Computed values

Task: estimate the HISS result for an Si₂=S• centre in place of the Si₂=N• dangling bond near the interface of Si3N4 on the polar faces of GaN (amorphous Si3N4 on GaN(0001) (Ga face), interface no. 1, 2.7 Å from the interface into the Si3N4) (remark: one site in one model; shallow levels aren't counted).
Answer: q(EF = E_VBM), GaN 2 e and thermodynamically stable charge state at EF = E_CBM in GaN 0.00 e

Q: What does HISS give for F on N's site near the interface of Al2O3 on GaN(0001) (4.7 Å into the GaN from interface 1, the Ga face, (0001), of GaN against Al2O3) (remark: one site in one model; shallow levels aren't counted)?
A: The q(EF = E_VBM), GaN is 2 e and the thermodynamically stable charge state at EF = E_CBM in GaN is 0.00 e.

Task: estimate the HISS result for a Ga dangling bond (backed by three N) with Si in place of the Ga near the interface of HfO2 on GaN(0001) (0.7 Å into the GaN from interface 1, the Ga face, (0001), of GaN against HfO2) (remark: one site in one model; shallow levels aren't counted).
Answer: q(EF = E_VBM), GaN 2 e and thermodynamically stable charge state at EF = E_CBM in GaN 0.00 e

Task: estimate the DFT-r2SCAN result for interstitial O near the interface of Al2SiO5 on GaN(0001) (3.1 Å into the amorphous Al2SiO5 from interface 2, the N face, (000-1), of GaN against Al2SiO5, bonded to 1 Al + 1 O at charge +1, bonded to 1 Al + 1 Si at charge -2) (remark: one site in one model; shallow levels aren't counted; includes a wider rearrangement of the stack; the defect moves or rebonds away from this site).
Answer: q(EF = E_VBM), GaN 0.00 e and thermodynamically stable charge state at EF = E_CBM in GaN -2 e

Task: estimate the DFT-r2SCAN result for a near-interface Ga dangling bond (3 × N back bonds) with NH2 added, SiO2 on polar GaN faces (0.7 Å from the SiO2/Ga-face GaN(0001) interface (interface 1), on the GaN side) (remark: one site in one model; shallow levels aren't counted; a lower structure may be missing; the passivant also bonds to other atoms; its depth differs with its charge).
Answer: q(EF = E_VBM), GaN 2 e and thermodynamically stable charge state at EF = E_CBM in GaN 0.00 e

Task: estimate the TASK result for O on N's site with added H near the interface of pseudomorphic Al0.25Ga0.75N on GaN(0001) (4.2 Å into the GaN from interface 1, the Ga face, (0001), of GaN against Al0.25Ga0.75N) (remark: one site in one model; shallow levels aren't counted; the passivant doesn't stay bonded at the defect).
Answer: q(EF = E_VBM), GaN 2 e and thermodynamically stable charge state at EF = E_CBM in GaN 0.00 e

Task: estimate the TASK result for vacant Ga site near the interface of pseudomorphic Al0.5Ga0.5N on GaN(0001) (1.0 Å deep in Al0.5Ga0.5N, from interface 2 (N-polar (000-1) GaN against Al0.5Ga0.5N), 4-fold N coordinated) (remark: one site in one model; shallow levels aren't counted).
Answer: q(EF = E_VBM), GaN 0.00 e and thermodynamically stable charge state at EF = E_CBM in GaN -3 e